DFT results

Pb2CdS3 [Imm2] by rev-vdW-DF2 -> mean electron mass 0.23 m_e
CdZnSe2 [Pmn21] by GGA-PBEsol -> mean electron mass 0.07 m_e
ZnAlPS [R3m] by GGA-PBEsol -> mean electron mass 0.20 m_e
MgWO4 [C2/c], sheet, 1 layer by vdW-DF-cx -> mean electron mass 3.01 m_e
MoSSe [Pnnm], sheet, layer count 3 by rVV10 (remark: doubtful) -> mean electron mass 0.70 m_e
PbAt2 [P63mc], sheet, 1-layer-thick film by r2SCAN+rVV10 -> mean electron mass 0.20 m_e
ScTaO4 [Cmmm] by AM05 (remark: doubtful) -> mean electron mass 0.82 m_e
HgSrO2 [R-3m] by r²SCAN -> mean electron mass 0.59 m_e
Zr4Au4Al3Ga [P-43m] by GGA-PBEsol -> mean electron mass 0.32 m_e
InTaOBr4 [C2], sheet, 4 layers by GGA-PBEsol -> mean electron mass 0.43 m_e
zinc tin phosphide [Fdd2] by GGA-PBEsol -> mean electron mass 0.07 m_e
Cs4TeHI [I4mm] by r²SCAN -> mean electron mass 0.41 m_e